{"compound": "clean Cu(111)", "system": "reaction C2H5S* + H2 → EtSH + H* at a full inhibitor layer of ethanethiol (bound by EtSH → C2H5S* + ½ H2; 6.1 per nm²), 1.48 nm² cell, gas at 10 Pa", "method": "transition-state theory on optB88-vdW//r²SCAN+rVV10", "remark": "r2SCAN+rVV10 missed its lab check on layers' densities and losses; a higher saddle may lie on the way", "Arrhenius activation energy of the reaction from the adsorbed state (250 °C) [eV]": 0.99, "log10 of the rate constant of the reaction from the adsorbed state in s⁻¹ (250 °C)": -0.7, "log10 of the reverse rate constant in s⁻¹ (250 °C)": 8.7, "log10 of the reaction probability per collision (250 °C)": -12.0}
{"compound": "In-Ga-Zn oxide (amorphous, 1:3:6 metal atomic ratio)", "system": "O atom (bonded to 4 Zn; 2.87 Å from the defect) at an O vacancy holding one H (charge -1; as H on metal; the missing O was bonded to 1 In, 2 Ga and 1 Zn; nearest metals Ga at 1.7 Å, Ga at 1.7 Å, Zn at 1.9 Å, In at 2.6 Å and Ga at 3.2 Å)", "method": "r2SCAN", "remark": "not checked against measurements; a learned potential made the glass; metals trap two of the electrons, and in HSE06 such forms are almost never as stable as charge +1; without the cell's charged background, about 0.2 eV higher per unit of positive charge; with the core hole its sign may differ", "initial-state O 1s binding-energy shift (relative to its element's mean in the defect-free film) [eV]": -0.05, "initial-state O 1s binding-energy shift (relative to the same atom without the defect) [eV]": -0.02}
{"compound": "TaSi2 (tantalum disilicide)", "space_group": "P6_222", "system": "F_i, most stable site, F taken from F2 gas", "method": "RPBE on rescaled r²SCAN geometries", "remark": "not checked against measurements", "solution energy (without zero-point energy) [eV]": 1.34, "solution energy (with zero-point energy from r2SCAN) [eV]": 1.39}
{"compound": "loss of the CH3CH(CH2)CH3 ligand from adsorbed Al(CH3CH(CH2)CH3)(Cp) to form surface-bound Al(Cp) and CH3CH(CH2)CH3 species on Al/Ir-terminated IrAl(110)", "method": "optB88-vdW//rev-vdW-DF2", "remark": "the same calculation in rev-vdW-DF2 missed its lab check; no saddle, as the path falls straight to the products", "energy of the proposed path's top above the adsorbed reactant [eV]": 1.10}